DFT results

extra Pd atom adsorbed on the terminating Pd layer of Fe2P-type Pd2Si(11-20), unreconstructed surface, lowest-energy termination | DFT-PBEsol (remark: the same calculation in r2SCAN missed its lab check on pure metals' adatoms; a lower path may exist; this ideal face wouldn't be stable in equilibrium; the crystal distorts easily, so it may depend on the cell) | migration barrier (across [001]) 1.34 eV
NiAl [Pm-3m], Al_i | DFT-PBEsol (remark: the same calculation in r2SCAN missed its lab check on diffusion in compounds; its lowest form is Al on Ni's site plus Ni interstitial; a lower path may exist) | migration barrier 0.36 eV | activation energy of diffusion, formation plus migration (stoichiometric crystal at 300 °C) 5.78 eV | migration barrier counted from the lowest metastable state on its path 0.11 eV
the Ni vacancy on Al/Ni-terminated D513 Ni2Al3(11-20), ideal cut | DFT-PBEsol (remark: the same calculation in r2SCAN missed its lab check on pure metals' adatoms; a lower path may exist; this ideal face wouldn't be stable in equilibrium) | migration barrier (along [001]) 1.99 eV | activation energy of diffusion, formation plus migration (along [001], stoichiometric crystal at 300 °C) 2.16 eV
Al vacancy diffusion along the Σ3(112)[1-10] symmetric tilt grain boundary in CsCl-type RuAl | DFT-r2SCAN (remark: not checked against measurements; not relaxed in its magnetic state) | migration barrier (along [11-1]) 3.32 eV | migration barrier in the easiest direction minus the bulk's 0.42 eV | migration barrier in the easiest direction minus the bulk's, plus the segregation energy -0.76 eV
diamond cubic Si [Fd-3m], Al migration by the vacancy mechanism, path: the lowest for long-range travel, on Si's site, paired with a vacancy of Si, charge 0 | DD-r2SCAN | migration barrier 1.59 eV
YSi [Cmcm], Y-Si divacancy | RPBE (remark: the same calculation in r2SCAN missed its lab check on diffusion in compounds; a lower path may exist) | migration barrier (along a) 1.84 eV | activation energy of diffusion, formation plus migration (along a, stoichiometric crystal at 300 °C) 4.99 eV | migration barrier (along b) 1.84 eV | activation energy of diffusion, formation plus migration (along b, stoichiometric crystal at 300 °C) 4.99 eV | migration barrier (along c) 1.38 eV | activation energy of diffusion, formation plus migration (along c, stoichiometric crystal at 300 °C) 4.53 eV
beta-Si3N4, N-vacancy-assisted migration of N-site P, path: the lowest for long-range travel along one line, charge +1 | DFT-PBEsol (remark: not checked against measurements) | migration barrier 4.47 eV
Mo2N [I41/amd], diffusion of interstitial Co | DFT-r2SCAN (remark: not checked against measurements; the host's order may not be its lowest; the perfect host can distort, which makes this less sure; a lower, rearranged form of the interstitial may be missing) | migration barrier (in all three dimensions) 1.58 eV | solution energy at the highest saddle (against bulk Co) 4.38 eV